DFT results

compound, space group, case, functional, remark, defect formation energy [eV]
Ag3Al5, P2/m, "neutral Ag vacancy (next to 6 Ag and 6 Al), 32-atom cell, Ag-rich growth conditions", optB88-vdW, doubtful: it includes the strain energy of another functional's geometry, 0.41
CdZn2S3, Imm2, "neutral S vacancy (next to 1 Cd and 3 Zn), pure-element reservoirs, 30-atom supercell", DFT (PBEsol), -, 3.35
Mg3TiRh4, R-3m, "neutral Mg vacancy (next to 6 Mg and 8 Rh), pure-element reservoirs, 32-atom supercell", HSE06 hybrid DFT, doubtful: it includes the strain energy of another functional's geometry, 3.75
SnGe, R3m, "neutral Ge vacancy (site 1 of 7), 42-atom cell, Sn-rich growth conditions", DFT (PBEsol), -, 1.78
Mg6CdZnO8, C2/m, "neutral F interstitial defect, pure-element reservoirs, 32-atom supercell", DFT (PBEsol), -, 0.66
BaSi2, P4332, "neutral N interstitial, 24-atom cell, Si-rich", rev-vdW-DF2, doubtful: it includes the strain energy of another functional's geometry, -0.96
Pt2PdZn4, I4/mmm, "neutral Zn-on-Pt antisite, 28-atom cell, from the pure elements", OFR2, doubtful: it includes the strain energy of another functional's geometry, 1.32
Mg14GaSn, P-6m2, "neutral Mg vacancy (next to 1 Ga, 10 Mg and 1 Sn), pure-element reservoirs, 32-atom supercell", MS-PBEl, doubtful: it includes the strain energy of another functional's geometry, 0.73
NiGe2, Fm-3m, "neutral Ge-on-Ni antisite, 24-atom cell, Ni-rich", MACE-MPA-0 (machine-learned potential), -, 2.29
HfSnO4, P-421m, "neutral H interstitial, 24-atom cell, from the pure elements", SCAN, doubtful: it includes the strain energy of another functional's geometry, 1.71
DyCoGa5, P4/mmm, "neutral Ga vacancy (12-fold site), 28-atom cell, from the pure elements", MACE-MPA-0 (machine-learned potential), -, 1.29
Sr3Mg4Y, P4/mmm, "neutral Y vacancy, pure-element reservoirs, 32-atom supercell", SevenNet-0 (machine-learned potential), -, 0.92
Ru3IrCu2Al6, P4/mmm, "neutral Ir vacancy, pure-element reservoirs, 48-atom supercell", SG4, doubtful: it includes the strain energy of another functional's geometry, 1.61
W2Rh3Zn, P4/mmm, "neutral Zn on the Rh site (next to 4 Rh, 4 W and 4 Zn), pure-element reservoirs, 24-atom supercell", DFT (PBEsol), -, 0.79
Ba2NbN3, C2/c, "neutral Nb vacancy, pure-element reservoirs, 24-atom supercell", MACE-MPA-0 (machine-learned potential), -, 11.00
Ga8P3As5, R3m, "neutral O interstitial, 48-atom cell, from the pure elements", DFT-LDA, doubtful: it includes the strain energy of another functional's geometry, -1.95
Ba2YAuO6, Fm-3m, "neutral Y vacancy, pure-element reservoirs, 40-atom supercell", DFT-LDA, doubtful: it includes the strain energy of another functional's geometry, 13.11
FeOBr, P2/c, "neutral Fe vacancy, 24-atom cell, from the pure elements", r2SCAN+rVV10, doubtful: it includes the strain energy of another functional's geometry, 5.28
NbWRuCo5, Pmm2, "neutral W on the Nb site, pure-element reservoirs, 32-atom supercell", TM, doubtful: it includes the strain energy of another functional's geometry, 0.57
Ta2MoGe2Si4, C2, "neutral Si vacancy (next to 2 Ge, 3 Mo, 3 Si and 2 Ta), pure-element reservoirs, 27-atom supercell", PET-OMat-S (machine-learned potential), -, 1.10
In3Ga5P5As3, Pmm2, "neutral As on the In site (next to 4 P), pure-element reservoirs, 32-atom supercell", DFT-LDA, doubtful: it includes the strain energy of another functional's geometry, 1.92
K2SrSnBr6, R3, "neutral Br vacancy (site 2 of 2), pure-element reservoirs, 30-atom supercell", PBEsol+D3(BJ), doubtful: it includes the strain energy of another functional's geometry, 4.07
Y4GaN3, P6_3/mmc, "neutral Y vacancy (6-fold site), pure-element reservoirs, 48-atom supercell", DFT-LDA, doubtful: it includes the strain energy of another functional's geometry, 5.40
Hf4GePN2, P-6m2, "neutral P vacancy, 32-atom cell, from the pure elements", DFT-LDA, doubtful: it includes the strain energy of another functional's geometry, 3.67